Within a photovoltaic cell's simulation (drift-diffusion, with HSE06's gap and AMSET on r2SCAN's bands), chalcopyrite ZnSiAs2 (I-42d) (light: sun, lifetime: 1, gap: HSE06, bands: semilocal) is found to have a solar-to-electric conversion efficiency of 11.5 %, a PV cell open circuit voltage under solar irradiation of 0.96 V, a short-circuit photocurrent normalised to incident solar power of 150 mA/W and a J–V curve fill factor under solar irradiation of 80 %.
orthorhombic CdAlSbS (Pca2₁) (light: sun, lifetime: 1, gap: HSE06, bands: semilocal) was studied in a photovoltaic cell's simulation (drift-diffusion, with HSE06's gap and AMSET on r2SCAN's bands), where its solar-to-electric conversion efficiency equals 16.3 %, its PV cell open circuit voltage under solar irradiation equals 1.13 V, its short-circuit photocurrent normalised to incident solar power equals 174 mA/W and its J–V curve fill factor under solar irradiation equals 83 %.
Within a photovoltaic cell's simulation (drift-diffusion, with HSE06's gap and AMSET on r2SCAN's bands), cubic InP (F-43m) is found to have a solar-to-electric conversion efficiency of 18.6 %, a J–V curve fill factor under solar irradiation of 77 %, a short-circuit photocurrent normalised to incident solar power of 339 mA/W and a PV cell open circuit voltage under solar irradiation of 0.71 V.